[r2SCAN meta-GGA] MoP in No. 187, Re dopant on a Mo site (remark: not checked against measurements): Re impurity formation energy, referenced to bulk Re and bulk Mo = 0.82 eV